a PbGeSSe monolayer of the SnS structure type whose top side carries Ge and Se and whose bottom side carries Pb and S (relaxed from a polar start) was studied in r2SCAN+rVV10 (remark: not checked against measurements), where its mean effective charge of a metal cation over its polar off-centre shift equals 4.7 e.